formula; symmetry; system; method; remark; result
monoclinic HfO2; P21/c; C in an interstitial position (C_i), M_tot = 1 μ_B at q = -3, M_tot = 0 μ_B at q = -4, metastable state at q = -3; HISS; "one charge is never the lowest (negative U); the same atoms are lower as another defect; an unsure charge correction; the host also self-traps holes; such barriers missed their lab check, and real ones can be far lower"; Eb (Marcus), hole capture, q = -4 1.92 eV
a free-standing (101) film of 16 cation layers cut from polar orthorhombic (Pca21) Hf0.5Zr0.5O2; -; polar axis c, Hf and Zr in alternate planes, bare; r2SCAN+rVV10; "not checked against measurements; includes the effect of the field from its faces' net charge; it may have no barrier to the lower form; only metastable"; "half the slab's total excess 2D stress along the 5.04 Å lattice vector (tensile positive) -4.43 N/m; excess stress per surface transverse to the 5.04 Å cell edge (positive values tensile) 0.82 N/m; excess shear stress abs(σ12) per slab surface (axis 1 along the 5.04 Å lattice vector) 0.24 N/m"
Cu(111) with 1.1 F/nm² on the terrace; -; etch step *CuF + *F → CuF2(g) (the Cu is an adatom, and takes F from the terrace), 0.88 nm² surface cell; RPBE//r2SCAN+rVV10; not checked against measurements; energy change of the surface reaction up to the adsorbed products, without desorption -0.44 eV
BaAu5 intermetallic; P6/mmm; at the r2SCAN equilibrium geometry; HSE06; -; average Fermi velocity 9.49 ×10⁵ m/s
α-CaF2; -; O dopant on a F site (OF); HSE06; "the host's gap may be too narrow; not checked against measurements"; "(1+/0) donor level above the valence band 2.16 eV; donor ionization energy (1+/0) 7.29 eV; acceptor ionization energy (0/1-) 4.19 eV; (0/1-) acceptor level below the conduction band 5.26 eV"
the reaction RhCp(CO)2* → RhCp(CO)* + CO* on Rh(111); -; -; harmonic transition-state theory on rev-vdW-DF2; "this method missed its lab check on barriers; it probably has a faster way to split"; "log10 of the forward rate coefficient in s⁻¹ at 200 °C 12.2; log10 of the forward rate coefficient in s⁻¹ at 300 °C 12.3; log10 of the forward rate coefficient in s⁻¹ at 400 °C 12.4; log10 of the reverse rate constant in s⁻¹ at 300 °C, per site at unit coverages 7.1; base-10 logarithm of the reactive sticking coefficient at 300 °C 0.0"
amorphous SiO2 with 4.1 OH per nm²; -; "reaction O-H* + (O)2SiHCl* → (O)3SiH* + HCl (later ligand exchange; following O-H* + SiHCl3 → O-SiHCl2* + HCl and then O-H* + O-SiHCl2* → (O)2SiHCl* + HCl; the grafted Si is bonded to two O of the surface), 1.45 nm² cell"; r2SCAN+rVV10; one patch of a glass that a learned potential made; "transition-state interatomic distance of the H–Cl bond made in the reaction 1.42 Å; transition-state interatomic distance of the Si–O bond made in the reaction 1.80 Å; d(O–H) at the TS (bond cleaved) 1.37 Å; d(Si–Cl) at the TS (bond cleaved) 2.71 Å; lower bound on the imaginary frequency of the transition state 426 cm^-1"
hydroxylated monoclinic ZrO2(-111), with 4.5 bridging OH per nm²; -; "reaction Ru(tmm)(CO)3 → Ru(tmm)(CO)2* + CO (Ru(tmm)(CO)3 = tricarbonyl(trimethylenemethane)ruthenium) at a full inhibitor layer of aniline (bound by aniline + OH* → C6H6N* + H2O; 2.3 per nm²), less one molecule per cell,, 1.33 nm² cell"; rev-vdW-DF2//r2SCAN+rVV10; not checked against measurements; "reaction energy with the products still adsorbed, referenced to the separated reactants 0.48 eV; energy of the separated products relative to the separated reactants 0.33 eV"
reaction Al(CH3CH(CH2)CH3)I* → AlI* + CH3CH(CH2)CH3* on Al-terminated θ-CuAl2(001); -; -; harmonic transition-state theory on RPBE//rev-vdW-DF2; -; "log10 of the forward rate coefficient in s⁻¹ at 200 °C 6.2; log10 of the forward rate coefficient in s⁻¹ at 300 °C 7.3; log10 of the forward rate coefficient in s⁻¹ at 400 °C 8.1; log10 of the reverse rate constant in s⁻¹ at 300 °C, per site at unit coverages 8.8"
rutile GeO2; P42/mnm; Cu dopant on a Ge site (CuGe), most stable geometry for each charge state; DD-r2SCAN; "the supercell may bias an open shell's anisotropy; not checked against measurements"; "lowest diagonal component of the elastic dipole tensor in its principal axes, for charge state -2 and a Fermi level at the valence band edge (positive if it swells the crystal) 6.3 eV; middle principal elastic dipole moment at charge -2, Fermi level at VBM (sign convention: positive expands the crystal) 13.5 eV; most positive principal value of the elastic dipole tensor for charge state -2, Fermi level pinned at the VBM (positive for an expansive defect) 18.4 eV"
one B atom filling a single Si vacancy 3.4 Å beneath the Si/Ti-terminated (210) facet of TiSi; -; axes b < c < a; rev-vdW-DF2; -; "vertical position of B above the clean surface's outermost atoms -3.40 Å; displacement Δr of B from its nominal lattice site 0.13 Å; closest boron–silicon contact distance 2.18 Å; closest boron–titanium contact distance 2.38 Å; net Bader charge of B -1.48 e; max. host atom displacement 0.20 Å"
Al3Sc intermetallic; Pm-3m; free-standing 1.02 nm thick (100) film, 5 atomic planes, both outermost planes Al, [011] transport at 300 K; r2SCAN; not checked against measurements; "ballistic conductance per width G/W at -0.2 eV relative to the Fermi level 6.26 G₀/nm; ballistic conductance per width G/W at -0.1 eV relative to the Fermi level 6.06 G₀/nm; ballistic conductance per width G/W at +0.1 eV relative to the Fermi level 8.00 G₀/nm; ballistic conductance per width G/W at +0.2 eV relative to the Fermi level 8.85 G₀/nm"
amorphous In-Ga-Zn oxide (In:Ga:Zn = 1:3:6); -; "Zn atom (neighbours O at 1.85, 1.90 and 1.99 Å; nearest metal Zn at 2.95 Å; 2.43 Å from the defect) at an O vacancy (charge +1; the missing O was bonded to 1 In, 1 Ga and 1 Zn; nearest metals In at 2.1 Å, Ga at 2.2 Å, Zn at 2.4 Å, Zn at 3.2 Å and Ga at 3.2 Å)"; LAK on r2SCAN geometries; "not checked against measurements; a learned potential made the glass; it may ionize in a larger cell; the isotropic part lacks core polarization; this form is never the stable one in HSE06"; "⁶⁷Zn isotropic hf coupling 7.0 MHz; smallest-magnitude ⁶⁷Zn A-tensor principal component 3.9 MHz; ⁶⁷Zn hyperfine coupling Ayy (intermediate-magnitude principal value) 6.0 MHz; ⁶⁷Zn hyperfine tensor eigenvalue of greatest magnitude 11.2 MHz"
the gas-phase dissociative ionization e⁻ + GeH(GeH3) → GeH⁺ + GeH3 + 2 e⁻; -; -; CCSD(T)//ωB97X-D3(BJ); not checked against measurements; thermodynamic threshold energy at 0 K 10.10 eV
wurtzite AlN; P63mc; interstitial B, charge +3, no free-carrier scattering, averaged over directions; r2SCAN + T-matrix and Boltzmann transport; "this method missed its lab check on dopants that give free carriers; the defect's scattering is probably a little low"; "phononic thermal conductivity at room temperature with 1 × 10¹⁷ defects per cubic centimeter 343 W/(m K); 300 K lattice thermal conductivity at a defect density of 1E18 cm-3 334 W/(m K); κ_lat(300 K) at a defect concentration of 1×10¹⁹ cm⁻³ 271 W/(m K); phonon thermal conductivity at room temperature and a defect density of 1 × 10²⁰ cm⁻³ 136 W/(m K); 300 K lattice thermal conductivity at a defect density of 1E21 cm-3 50.0 W/(m K)"
an extra Cu atom in amorphous Nb2O5; -; charge +2, Fermi level at mid-gap, mean over cells' lowest sites; r2SCAN; "not checked against measurements; a learned potential made the glass; the glass settled further in some cells"; "insertion energy relative to bulk Cu -0.68 eV; solution energy with a gas-phase Cu atom as reference -4.58 eV"